Calculated properties

1. monoclinic ordered In0.5Al0.5Cl3 in C2, -0.5% biaxial strain in the (001) plane: HSE06+D3 theoretical direct band gap 5.449 eV, strain energy 0.408 meV per atom, mean biaxial stress (tension positive) -0.387 GPa
2. trigonal Au2BaIn2Mg in P-3m1: r²SCAN density ρ 8.366 g/cm^3, mean nearest-neighbor separation 2.949 angstrom, length of lattice vector a 4.736 angstrom, cell parameter along the c axis 8.022 angstrom, avg. NN distance at the Ba site (14 neighbors) 3.771 angstrom
3. cubic PdPtSc2 in Fm-3m: HSE06 theoretical VBM–CBM gap 0.00 eV
4. HfNbSi in Ima2: PET-OMat-S (machine-learned potential) bulk modulus K 157 GPa
5. hexagonal ordered Ge0.25Si0.75 in P-6m2: rMS-RPBEl theoretical VBM–CBM gap 0.62 eV
6. tetragonal Ca2CuNSn in P4/mmm: r2SCAN+D3(BJ) ΔH_f -0.55 eV atom⁻¹
7. monoclinic ordered Ba0.25Ca0.75AgSn in C2: PBEsol bulk modulus K 53 GPa
8. orthorhombic GaNi2Y2 in Immm, -1.5% biaxial strain in the (001) plane: PBEsol theoretical VBM–CBM gap 0.00 eV
9. tetragonal AgPt2Ta in I4/mmm, on the lattice of HfPt2Ag: HSEsol theoretical VBM–CBM gap 0.00 eV
10. chalcopyrite AgGaTe2, -1.5% uniaxial strain along [110]: HSE06 length of lattice vector a 6.332 angstrom, cell parameter along the c axis 12.26 angstrom, density ρ 5.850 g/cm^3, mean nearest-neighbor separation 2.674 angstrom, minimum first-shell coordination distance d_min of Te 2.637 angstrom, longest Te–neighbour distance in the first coordination sphere 2.794 angstrom [experiment: unstrained AgGaTe2 (chalcopyrite, I-42d): a = 6.283, c = 11.94 Å, density 6.05 g/cm³ (X-ray)]
11. CaMgS2 in P4/mmm: LDA theoretical VBM–CBM gap 2.00 eV
12. tetragonal ordered Rb3Au2Br0.5Cl0.5 in I4/mmm: r2SCAN+SOC electron band mass 0.35 m₀
13. ZrNi2Si2 in I4/mmm: PET-OMat-S (machine-learned potential) (remark: without LO-TO splitting) top zone-centre optical mode 483 cm-1
14. hexagonal CY2 in P6_3/mmc: PBEsol (remark: without LO-TO splitting) top zone-centre optical mode 436 cm-1
15. Ti2ZnAl3 in R-3m: PBEsol (remark: without LO-TO splitting) top zone-centre optical mode 542 cm-1
16. Ga3N2As in P3m1, -2% biaxial strain in the (10-10) plane: HSEsol volume per atom 13.9 Å³/atom
17. rhombohedral Al3AsIn2N4 in R3m: PBEsol volume per atom 14.1 Å³/atom
18. MgZnCl2 in C2/m: PBEsol (remark: doubtful: it relaxed to a cell whose proportions differ from the given one's by over 8%) volume per atom 25.4 Å³/atom
19. NiCo2Si2 in P3m1: HSE03 theoretical VBM–CBM gap 0.00 eV
20. tetragonal CaNPtSi in P4/nmm: MS-PBEl volume per atom 16.1 Å³/atom
21. monoclinic CsIr3Rb2S6 in Cm, +2% biaxial strain in the (001) plane: HSE06 length of lattice vector a 6.557 angstrom, lattice parameter b 11.36 angstrom, cell parameter along the c axis 7.444 angstrom, density ρ 6.724 g/cm^3, mean nearest-neighbor separation 2.629 angstrom, minimum first-shell coordination distance d_min of Ir 2.410 angstrom
22. triclinic C2N2SnTe2 in P-1: HSE06 theoretical VBM–CBM gap 2.31 eV
23. monoclinic C3Mo2Ti2 in C2/m: HSE06 theoretical VBM–CBM gap 0.00 eV
24. Sr2AuAs in R-3m: HSE06 ΔH_f -0.97 eV atom⁻¹